Na-doped CdTe (F-43m, 4.5×10²⁰ cm⁻³, 3.12% of Cd sites substituted), neutral impurity under periodic boundary conditions, site-symmetry group -43m, cell constrained to the undoped r2SCAN+rVV10 lattice | r2SCAN meta-GGA (remark: not checked against measurements) | mean Na nearest-neighbour bond length: 2.927 Å | off-centre displacement of sodium: 0.00 Å | ⟨d_NN⟩ of the replaced atom in the pure host: 2.822 Å